Neutral Cuᵢ in monoclinic Ca₂Ru₃O₈ (C2/m) (26-atom host supercell) was studied in HSE06, where its DOS within ~0.4 eV of E_F equals 0.031 states/eV per atom, its degree of spin polarisation around E_F equals -66.66 %, its total spin magnetic moment of the cell equals 7 μ_B and its max. atomic spin moment m_s equals 1.244 μ_B. Within HISS, orthorhombic VW₄Si₁₀ (Fmmm) is found to have a DOS within ~0.4 eV of E_F of 0.180 states/eV per atom. Neutral v_Te in tetragonal CuGa₂Te₄ (P-42m) (28-atom host supercell) was studied in LDA, where its DOS within ~0.4 eV of E_F equals 0.379 states/eV per atom. Within r2SCAN+D3(BJ)-ATM, P substituting for S (site 2 of 4) in Hf2S2SeTe (P1) (1 in 8) is found to have a DOS within ~0.4 eV of E_F of 0.210 states/eV per atom. Neutral v_Sc in tetragonal ScTiPd₂ (P4/mmm) (32-atom host supercell) was studied in r2SCAN+rVV10+SOC, where its DOS within ~0.4 eV of E_F equals 0.942 states/eV per atom. tetragonal CaCo₂Si₂N (I4/mmm) was studied in PBEsol, where its DOS within ~0.4 eV of E_F equals 0.488 states/eV per atom. Si_As (site 1 of 2) in tetragonal Ca₈As₅Se (I-4) (substitution level 1/10) was studied in PBEsol, where its DOS within ~0.4 eV of E_F equals 0.386 states/eV per atom. Within HISS, Nb2Te (C2/m) is found to have a DOS within ~0.4 eV of E_F of 0.450 states/eV per atom. Ta substituting for Mo (site 4 of 4) in Mo15Co (Pm-3m) (1 in 30) was studied in r2SCAN, where its DOS within ~0.4 eV of E_F equals 0.641 states/eV per atom, its degree of spin polarisation around E_F equals 6.23 %, its total spin magnetic moment of the cell equals 4.625 μ_B and its max. atomic spin moment m_s equals 1.876 μ_B. Neutral v_O in orthorhombic Ba₄GaO (Pmn2₁) (24-atom host supercell) was studied in HSEsol, where its DOS within ~0.4 eV of E_F equals 0.752 states/eV per atom. Within r2SCAN+D3(BJ), Sc_Nb (next to 8 Nb) in tetragonal Nb₃Ru (P4/mmm) (substitution level 1/24) is found to have a DOS within ~0.4 eV of E_F of 0.605 states/eV per atom. Sn substituting for As in filled skutterudite LaRu4As12 (Im-3) (1 in 24) was studied in r2SCAN, where its DOS within ~0.4 eV of E_F equals 0.413 states/eV per atom. In substituting for Si in A15 Mo3Si (Pm-3n) (1 in 8) was studied in r2SCAN+D3(BJ)-ATM, where its DOS within ~0.4 eV of E_F equals 0.466 states/eV per atom. Neutral Nb_Ta (site 2 of 4) in orthorhombic Ta₄NbWP₆ (Imm2) (36-atom host supercell) was studied in r2SCAN+D3(BJ), where its DOS within ~0.4 eV of E_F equals 0.225 states/eV per atom. A neutral Mo-on-Ti antisite in TiMo7 (P4/mmm) (32-atom cell) was studied in r2SCAN+D3(BJ)-ATM, where its DOS within ~0.4 eV of E_F equals 0.496 states/eV per atom. Neutral v_Se (site 1 of 4) in monoclinic HfZr₂TaSe₈ (C2/m) (24-atom host supercell) was studied in BEEF-vdW, where its DOS within ~0.4 eV of E_F equals 0.353 states/eV per atom. Neutral In_Sb (site 3 of 3) in trigonal In₃AlAsSb₃ (P3m1) (32-atom host supercell) was studied in LDA, where its DOS within ~0.4 eV of E_F equals 0.173 states/eV per atom. Within PBEsol, orthorhombic TaWAs₂ (Amm2) is found to have a DOS within ~0.4 eV of E_F of 0.550 states/eV per atom and a ΔE_mix vs. Cmcm WAs and Cmcm TaAs of 7.982 meV per atom. A neutral W-on-Nb antisite in ZrNbW2N4 (P-6m2) (32-atom cell) was studied in r2SCAN-L, where its DOS within ~0.4 eV of E_F equals 0.323 states/eV per atom. Within HSE06, Ta6NbMo (Cmmm) is found to have a DOS within ~0.4 eV of E_F of 1.010 states/eV per atom. Within HSE06+D3(BJ), monoclinic NbMoS₂Se₂ (C2/m) is found to have a DOS within ~0.4 eV of E_F of 0.359 states/eV per atom. Within MS-B86bl, Bi_Si in Cr3Si-type Nb₃Si (25% Bi-doped) is found to have a DOS within ~0.4 eV of E_F of 0.990 states/eV per atom. Within PBEsol, neutral Al_Ru in tetragonal RuCuAl₄ (I4/mmm) (24-atom host supercell) is found to have a DOS within ~0.4 eV of E_F of 0.394 states/eV per atom. Bi substituting for Sn in Ag6InSn (P-6m2) (1 in 6) was studied in optPBE-vdW, where its DOS within ~0.4 eV of E_F equals 0.309 states/eV per atom.